DFT results

HSE gives Na3SbO4 [#13] a computed bandgap energy of 4.15 eV.
r²SCAN predicts that ZrNbB4 [#191] has a volume of 9.7 Å^3/atom.
GGA-PBE predicts that Hf(CN2)2 [#136] has a volume of 17.4 Å^3/atom.
r²SCAN predicts that CoPS [P21/c] has a volume of 13.4 Å^3/atom.
r2SCAN+rVV10 gives MgZr2N2Cl4 [#164] a ΔHf of -2.20 eV per atom.
GGA-PBE predicts that V2MoN3 [#194] has a shear modulus G of 261.3 GPa and a Young's modulus E of 624 GPa.
r2SCAN+rVV10 gives K2Tl8Se5 [#5] a volume of 31.1 Å^3/atom.
HSE gives InIBr2 [#12] a computed bandgap energy of 3.20 eV.
r²SCAN predicts that LiMn2AgN [#123] has a volume of 13.0 Å^3/atom.
r2SCAN+rVV10 gives LiVMoO6 [#8] a ΔHf of -2.35 eV per atom.
GGA-PBE gives RhPd3Pt4 [#139] a ΔHf of -0.01 eV per atom.
r²SCAN gives NaCo2As2 [#139] a theoretical density of 5.68 g/cm3, a cohesive energy of 3.56 eV per atom and a DOS(EF) of 0.39 per eV per atom.
r²SCAN predicts that CrV2AsSe2 [#63] has a magnetic moment per atom of 0.00 Bohr magnetons per atom.
GGA-PBE gives Gd2Co6Ni9Rh2 [#166] a volume of 13.1 Å^3/atom.
r²SCAN gives NaRuO3 [#63] a theoretical density of 5.19 g/cm3, a decomposition energy (negative if stable) of 41 meV atom⁻¹ and a cohesive energy of 4.55 eV per atom.
r2SCAN+rVV10 predicts that Rb6PtS2 [#71] has a ΔHf of -0.81 eV per atom.
r²SCAN gives scheelite-type EuWO4 a maximum atomic magnetic moment μ_max of 6.66 Bohr magnetons, a magnetisation μ0M of 0.96 T and an energetic preference for ferromagnetism over the lowest-lying alternative ordering of 5 meV per magnetic atom.
r2SCAN+rVV10 predicts that Rb2NiP2 [Cmcm] has a magnetic moment per atom of 0.00 Bohr magnetons per atom.
r²SCAN gives Mn3Se4 [P-1] a ΔHf of -0.80 eV per atom.
DD-RSH-CAM with spin-orbit coupling predicts that LuGaO3 [#194] has a computed lowest direct band-to-band transition energy minus band gap in DD-RSH-CAM of 0.26 eV.
HSE gives CaSn2F6 [#2] a computed smallest direct gap of 4.37 eV.
r2SCAN+U predicts that K3Cr4O12 [#146] has a maximum atomic magnetic moment μ_max of 2.39 Bohr magnetons, a magnetisation μ0M of 0.00 T and an energetic preference for ferromagnetism over the lowest-lying alternative ordering of -2 meV per magnetic atom.
r2SCANh gives CuGaGeS4 [#82] a volume of 20.4 Å^3/atom.
r²SCAN predicts that MnOs(CN)2 [#166] has a ΔHf of 0.20 eV per atom.